| Formula | Space group | Theory | Elastic stiffness constant C33 [GPa] | Elastic stiffness constant C44 [GPa] | Poisson's ratio (Voigt–Reuss–Hill average) | Polycrystalline longitudinal sound velocity [km s⁻¹] | Aggregate shear-wave velocity VS [km s⁻¹] | Debye temperature from elastic constants [K] |
|---|---|---|---|---|---|---|---|---|
| TaAsO5 | P4/nmm | PBEsol | 204.9 | 52.38 | 0.296 | 6.002 | 3.232 | 459.6 |